N-for-O substitution with extra H near the interface of a-SiO2 capping a-InGaZnO4 (model 2), 1.5 Å into the amorphous InGaZnO4 from interface 1 by HISS (remark: one site in one model; the passivant doesn't stay bonded at the defect; a nearby site is lower; a lower state of another sort isn't counted; includes a wider rearrangement of the stack; an unsure charge correction; its depth differs with its charge; the same calculation in HSE06 missed its lab check) → transition level above valence band of amorphous InGaZnO4 (+6/+5) 1.79 eV, transition level above valence band of amorphous InGaZnO4 (+6/0) 2.05 eV